Computed values

1. Hf₂SnS₆ (P3̄m1): SCAN+rVV10 cell volume per atom 22.5 Å3/atom
2. ScPt₂Zn (I4/mmm): r2SCAN+SOC cell volume per atom 15.6 Å3/atom